DFT results

[LDA] Cd2Hg2Se2STe in Pm, No. 6: bulk modulus = 54 GPa
[revTPSS] HfFeIrAl in F-43m, No. 216 (remark: doubtful): mean electron mass = 0.29 electron masses
[HSE06] MoAs in P-6m2, No. 187, -1% uniaxial strain along [0001]: calculated band gap = 0.00 eV
[r2SCAN] Mg2GeSiAs4 in I-4, No. 82: lowest optical phonon at the zone centre (negative if imaginary) = 81.30 cm⁻¹, mean electronic relative permittivity = 9.356, long-wavelength refractive index (mean over directions) = 3.059